Calculated properties

Crystal, System, Functional, Remark, "log10 of the reactive sticking coefficient at 300 °C, neglecting site blocking by the layer"
reaction Mo(CH2CHCH2)Cp(CO)2* → Mo(CH2CCH2)Cp(CO)2* + H* on Mo(321) precovered with 1.8 (Cp) per nm², surface cell area 1.67 nm², harmonic transition-state theory on rev-vdW-DF2, "this method missed its lab check on clean surfaces' barriers; may be too fast, as any rise to the separated fragments isn't counted", 0.0